Simulation summary

At the r2SCAN meta-GGA level, NbW₂B₄ in Immm shows a shear elastic modulus of 220 GPa and a Young modulus of 542 GPa.

At the r2SCAN+rVV10 level, Pb₂Ti₃O₈ in C2/m shows a shear elastic modulus of 41 GPa and a Young modulus of 107 GPa.

According to r2SCAN meta-GGA, UFeZn₂ in P2₁/m has a shear elastic modulus of 50 GPa and a Young modulus of 129 GPa.

At the r2SCAN meta-GGA level, Zr₅OsIr₂ in Amm2 shows a shear elastic modulus of 48 GPa and a Young modulus of 131 GPa.

At the r2SCAN+rVV10 level, ordered Mg₀.₈Cd₀.₂Se in P3m1 shows a shear elastic modulus of 16 GPa and a Young modulus of 44 GPa.

At the r2SCAN+rVV10 level, HfBr in R3̄m shows a shear elastic modulus of 18 GPa and a Young modulus of 48 GPa.

According to r2SCAN meta-GGA, Fe8RuSe15 in R3 has a shear elastic modulus of 97 GPa and a Young modulus of 231 GPa.

According to r2SCAN meta-GGA, Er2FeGa8 in P4/mmm has a shear elastic modulus of 54 GPa and a Young modulus of 132 GPa.

At the r2SCAN meta-GGA level, orthorhombic perovskite PbZrO₃ in Pbam shows a shear elastic modulus of 69 GPa and a Young modulus of 176 GPa.

At the r2SCAN meta-GGA level, RePt₈ in I4/mmm shows a shear elastic modulus of 83 GPa and a Young modulus of 226 GPa.

According to r2SCAN meta-GGA, HfNbSb in I4/mmm has a shear elastic modulus of 37 GPa and a Young modulus of 103 GPa.

At the r2SCAN meta-GGA level, Sr₂Ta₂O₇ in Cmcm shows a shear elastic modulus of 77 GPa and a Young modulus of 195 GPa.